Simulation summary

According to PBEsol, CoNi3O4 (P2/m, #10) has a shortest O–X distance (X in the first shell) of 2.059 Å and a maximum distance from O to its first-shell neighbors of 2.085 Å.
According to LDA, beta-TaNO (P21/c, #14) has a shortest O–X distance (X in the first shell) of 2.001 Å and a maximum distance from O to its first-shell neighbors of 2.140 Å.
According to PBEsol, La5YO9 (Cm, #8) has a shortest O–X distance (X in the first shell) of 2.220 Å and a maximum distance from O to its first-shell neighbors of 3.176 Å.
According to PBE, ZrTiN2O (Cc, #9) has a shortest O–X distance (X in the first shell) of 2.005 Å and a maximum distance from O to its first-shell neighbors of 2.229 Å.
According to PBEsol, GeSi2O6 (C2) has a shortest O–X distance (X in the first shell) of 1.621 Å and a maximum distance from O to its first-shell neighbors of 1.744 Å.
At the PBE level, high-temperature clinoenstatite (MgSiO3) (C2/c) shows a shortest O–X distance (X in the first shell) of 1.604 Å and a maximum distance from O to its first-shell neighbors of 1.694 Å.
According to PBEsol, TaNbSb2O10 (Pm, #6) has a shortest O–X distance (X in the first shell) of 1.850 Å and a maximum distance from O to its first-shell neighbors of 2.213 Å.
At the PBEsol level, CdZn5O6 (Cm) shows a shortest O–X distance (X in the first shell) of 1.948 Å and a maximum distance from O to its first-shell neighbors of 2.174 Å.
At the r2SCAN level, TiSiN2O (Cc, #9) shows a shortest O–X distance (X in the first shell) of 1.630 Å and a maximum distance from O to its first-shell neighbors of 1.819 Å.
At the PBEsol level, cuprous chromite (C2/m, #12) shows a shortest O–X distance (X in the first shell) of 1.839 Å and a maximum distance from O to its first-shell neighbors of 1.973 Å.
According to PBEsol, SnWO5 (Pmc21, #26) (+2% isotropic strain within the (100) plane) (remark: doubtful) has a shortest O–X distance (X in the first shell) of 1.747 Å.
According to r2SCAN, niobium pentoxide (P2/m, #10) has a shortest O–X distance (X in the first shell) of 1.900 Å and a maximum distance from O to its first-shell neighbors of 2.228 Å.
At the PBEsol level, HfTi2O6 (C2, #5) shows a shortest O–X distance (X in the first shell) of 1.804 Å and a maximum distance from O to its first-shell neighbors of 1.944 Å.
At the PBE level, Mg2ZnO3 (C2/m, #12) shows a shortest O–X distance (X in the first shell) of 2.112 Å and a maximum distance from O to its first-shell neighbors of 2.170 Å.
At the r2SCAN level, LaLuSi2O7 (C2) shows a shortest O–X distance (X in the first shell) of 1.619 Å and a maximum distance from O to its first-shell neighbors of 1.663 Å.
According to r2SCAN, wolframite-type ScTaO4 (P2/c) has a shortest O–X distance (X in the first shell) of 1.896 Å and a maximum distance from O to its first-shell neighbors of 2.179 Å.
According to PBE, V3CrO8 (C2/m, #12) has a shortest O–X distance (X in the first shell) of 1.888 Å and a maximum distance from O to its first-shell neighbors of 1.963 Å.
According to PBEsol, In2AlGaO6 (Cm, #8) has a shortest O–X distance (X in the first shell) of 1.767 Å and a maximum distance from O to its first-shell neighbors of 1.871 Å.
At the PBE level, HfSi3O8 (P2, #3) shows a shortest O–X distance (X in the first shell) of 1.717 Å and a maximum distance from O to its first-shell neighbors of 2.023 Å.
According to PBE, lanthanum scandate (C2/m, #12) has a shortest O–X distance (X in the first shell) of 1.975 Å and a maximum distance from O to its first-shell neighbors of 2.644 Å.
At the PBEsol level, SnGe2SiO8 (C2/m, #12) shows a shortest O–X distance (X in the first shell) of 1.776 Å and a maximum distance from O to its first-shell neighbors of 2.037 Å.
According to PBE+D3(BJ), ice VIII (water) (+1% (001) biaxial strain, out-of-plane dimension fixed) (remark: doubtful) has a shortest O–X distance (X in the first shell) of 0.990 Å and a maximum distance from O to its first-shell neighbors of 0.990 Å.
At the PBEsol level, Ba2LaTaO6 (C2/m) shows a shortest O–X distance (X in the first shell) of 2.004 Å and a maximum distance from O to its first-shell neighbors of 2.005 Å.
According to PBE, Mn4ZnO8 (C2/m, #12) has a shortest O–X distance (X in the first shell) of 1.912 Å and a maximum distance from O to its first-shell neighbors of 2.195 Å.